DFT-HSE06 predicts that the (010) surface of YScO4 (Cm) (3.5 Å film) has an E_surf of 1.13 J/m^2. DFT-HSE06 predicts that Ir3CuZn4 (I4/mmm) (remark: doubtful: it includes the strain energy of another functional's geometry) has a heat of formation of -0.24 eV per atom.